r²SCAN run on rhombohedral perovskite LaAlO3, boron substituting for lanthanum (B_La) finished: nearest-neighbour B–O distance, charge state +1 = 1.38 Å, off-center distance of the B dopant, charge state +1 = 1.57 Å, nearest-neighbour B–O distance, charge state 0 = 1.38 Å, off-center distance of the B dopant, charge state 0 = 1.54 Å, nearest-neighbour B–O distance, charge state -2 = 1.34 Å, off-center distance of the B dopant, charge state -2 = 0.79 Å
r²SCAN run on aluminum nitride (AlN), hafnium-vacancy pair (Hf_Al–V_N), total magnetization (μB): 1 for q = +3, 0 for q = +2 (remark: the pair isn't bound at some charges; one charge would lose its carrier to a band; such values missed their lab check) finished: 0 K emission peak width (FWHM) for capture of a CBM electron by the +3 charge state = 0.47 eV